formula; case; method; remark; Cl-Sr ICOHP (avg.), added Cl attached to 2 Sr [eV]; mean Cl-Sr bond order (ICOBI) for added Cl bonded to 2 Sr
a rearranged form of hydroxylated tetragonal SrTiO3(001), SrO-ended, with OH that bridge two Sr and lattice OH, after adsorbing 1.7 HCl per nm²; 1.21 nm² cell; r²SCAN+rVV10; "a rebuilt layer, which a real surface needn't reach; from a provisional projection"; -0.91; 0.14